{"formula": "Ag4Al5Ca2", "sg": "Fmmm", "case": "neutral Ca vacancy defect, supercell of 33 atoms", "xc": "DFT (r2SCAN)", "mean radial displacement of the defect's first coordination shell (positive outward) [Å]": -0.049, "maximum host-atom displacement [Å]": 0.195}
{"formula": "CoHfRh2", "sg": "P4/mmm", "case": "neutral antisite Hf on the Co sublattice, supercell of 32 atoms", "xc": "DFT (r2SCAN)", "mean radial displacement of the defect's first coordination shell (positive outward) [Å]": 0.073, "maximum host-atom displacement [Å]": 0.204}